Simulation summary

## baddeleyite (zirconia), aluminum–lanthanum complex (Al$_{\mathrm{Zr}}$–La$_{\mathrm{Zr}}$), charge -1, spin 1/2, about C1 symmetry, nucleus: Zr with 7 O at 2.03 to 2.36 Å, 2.15 Å from the atom with the most spin
DD-PBE0 on HSE06 geometries results
remark: this charge is never the stable one; the isotropic part lacks core polarization
Zr-91 spin-dipolar hyperfine constant A$_{dip}$ (A∥ = A$_{iso}$ + 2A_dip): -0.61 MHz